We ran r²SCAN+rVV10 on Rb2MgNpS4 (P2/m) and found that its maximum spin moment within an atomic sphere is 2.92 Bohr magnetons.
We ran r2SCAN meta-GGA on Cu2NiSe2 (Ibam) and found that its maximum spin moment within an atomic sphere is 0.61 Bohr magnetons.
When GdV(PO4)2 (C2) is calculated with r²SCAN+U, the maximum spin moment within an atomic sphere is 6.88 Bohr magnetons.
When NbCrPd6 (P4/mmm) is calculated with r2SCAN meta-GGA, the maximum spin moment within an atomic sphere is 3.57 Bohr magnetons.
We ran r²SCAN+rVV10 on Cs3Ba2NpSe6 (C2/m) and found that its maximum spin moment within an atomic sphere is 2.67 Bohr magnetons.
When UAu2Al2 (P4/nmm) is calculated with r2SCAN meta-GGA, the maximum spin moment within an atomic sphere is 2.67 Bohr magnetons.
We ran r2SCAN meta-GGA on Hf4CoSi (P4/mcc) and found that its maximum spin moment within an atomic sphere is 0.25 Bohr magnetons.
When Y8Cu2S (C2/m) is calculated with r2SCAN meta-GGA, the maximum spin moment within an atomic sphere is 0.18 Bohr magnetons.
When BaV2P2 (I4/mmm) is calculated with r2SCAN meta-GGA, the maximum spin moment within an atomic sphere is 0.96 Bohr magnetons.
We ran r²SCAN+rVV10 on Ba2N2Te (C2/c) and found that its maximum spin moment within an atomic sphere is 0.24 Bohr magnetons and its energy by which the best altermagnetic configuration is favored over the best non-altermagnetic one is -54 meV per magnetic atom.
When VC10N2H8F3 (I222) is calculated with r²SCAN+rVV10, the maximum spin moment within an atomic sphere is 1.39 Bohr magnetons.
When Fe2RhPt (I4/mmm) is calculated with r2SCAN meta-GGA, the maximum spin moment within an atomic sphere is 3.34 Bohr magnetons.
We ran r²SCAN+U+rVV10 on Ag5CuBr12 (P-1) and found that its maximum spin moment within an atomic sphere is 0.48 Bohr magnetons.
We ran r²SCAN+U on SrMn(PO4)2 (C2/m) and found that its maximum spin moment within an atomic sphere is 2.54 Bohr magnetons.
We ran r2SCAN meta-GGA on Ce3Sn7 (Cmmm) and found that its maximum spin moment within an atomic sphere is 0.98 Bohr magnetons.
We ran r²SCAN+rVV10 on Rb3Ce2MgSe6 (C2/m) and found that its maximum spin moment within an atomic sphere is 0.59 Bohr magnetons.